Computed values

When Y2CuGa (P21/m) is calculated with r2SCAN, the Fermi-level density of states is 0.57 per eV per atom. When Zr2Fe5SiB2 (Pm) is calculated with r2SCAN, the Fermi-level density of states is 0.39 per eV per atom. When La2Pd5Au5 (Pmmm) is calculated with r2SCAN, the Fermi-level density of states is 0.30 per eV per atom. We ran r2SCAN on SmNi2As2 (P4/nmm) and found that its Fermi-level density of states is 0.33 per eV per atom. When TiTa4Nb3 (Pmmm) is calculated with r2SCAN, the Fermi-level density of states is 1.31 per eV per atom. When Sr2Ga3Si (Fmmm) is calculated with r2SCAN, the Fermi-level density of states is 0.24 per eV per atom. We ran r2SCAN on La3Ag2Zn2Si4 (Immm) and found that its Fermi-level density of states is 0.41 per eV per atom. We ran r2SCAN on Sr3Au3Ga (C2/m) and found that its Fermi-level density of states is 0.60 per eV per atom. We ran r2SCAN on Ca8ZnSn2 (C2/m) and found that its Fermi-level density of states is 0.40 per eV per atom. We ran r2SCAN on La2Ag4InGa3 (P-4m2) and found that its Fermi-level density of states is 0.62 per eV per atom. When AgAu5Sb6 (C2/m) is calculated with r2SCAN, the Fermi-level density of states is 0.47 per eV per atom. We ran r2SCAN on SrLa3In4 (P4/mmm) and found that its Fermi-level density of states is 0.63 per eV per atom.